First-principles data

When PbS₂Sn (Pmmn, No. 59) (fixed PbSnSe₂ cell) is calculated with PBEsol, the calculated lowest direct bandgap is 0.373 eV.
Measurements on unstrained O4SiZn2 (willemite, R-3) find a band gap of 5.4 eV. We ran HSE06 on O₄SiZn₂ (I4̄2m, No. 121) (+1% uniaxial deformation along [001]) and found that its calculated lowest direct bandgap is 5.162 eV.
We ran vdW-DF3-opt2 on ordered ZnS₀.₇₅Te₀.₂₅ (R3m, No. 160) (-3% uniaxial deformation along [0001]) and found that its calculated lowest direct bandgap is 0.342 eV.
When Cd₃GaIn₂P₃Se₃ (Cm, No. 8) (at a pressure of 2 GPa) is calculated with PBEsol+D3, the calculated lowest direct bandgap is 0.586 eV.
When pyroxene-type BiGaO₃ ([001] axis strained by +2.4%, remaining dimensions unchanged) is calculated with TASK, the calculated lowest direct bandgap is 3.447 eV.
When BeS (P4₂/mnm, No. 136) is calculated with DD-r²SCANH, the calculated lowest direct bandgap is 5.589 eV.
When Ba3OS2 (P-3m1) (+0.8% uniaxial strain along [1-100]) is calculated with B1WC, the calculated lowest direct bandgap is 3.170 eV.
When Pb₃S₂Se₄Sn₃ (P3̄m1, No. 164) is calculated with SOGGA11-X, the calculated lowest direct bandgap is 1.458 eV.